## amorphous SiO2 with 4.1×10¹⁴ OH/cm², reaction O-H* + HfCp2Me2 → O-Hf(C5H5)2Me* + CH4 (HfCp2Me2 = bis(cyclopentadienyl)dimethylhafnium) at a full inhibitor layer of (dimethylamino)trimethylsilane (bound by SiMe3(NMe2) + H* → SiC3H9* + C2H7N; 2.8 per nm²), 1.45 nm² surface unit cell
ωB97M-V//r²SCAN+rVV10 results
remark: not checked against measurements; from a constrained structure, not a true saddle; one patch of a glass that a learned potential made; the slab has a lower form; the true top may be higher
transition-state energy (relative to the separated reactants): 1.57 eV
activation barrier (from the adsorbed state): 2.28 eV
shift of the transition-state energy by the inhibitor (inhibited less uninhibited surface, each at its best site): 2.23 eV